crystal	symmetry	system	theory	remark	result
h-BN	P6₃/mmc	point defect Mg_{B}, at the measured lattice, charge +1, spin 1, about C3v symmetry, nucleus: B with 3 N at 1.43 to 1.45 Å, 1.43 Å from the atom with the most spin, mean of 6 alike	r2SCAN on HSE06 geometries	in a test radical the isotropic part was over 25% off the all-electron value	isotropic ¹¹B hyperfine coupling a -7.25 MHz; axial ¹¹B hyperfine coupling b (A∥ = a + 2b) 2.15 MHz
gas-phase ion-pair formation e⁻ + MnCp(C2Me2)(CO) → Mn(C2Me2)(CO)⁺ + Cp⁻ + e⁻	-	C2Me2: 2-butyne	B2GP-PLYP-D3(BJ)//ωB97X-D3(BJ)	not checked against measurements; a ground state's spin is unsure; spin-contaminated	thermochemical threshold energy at 0 K 7.29 eV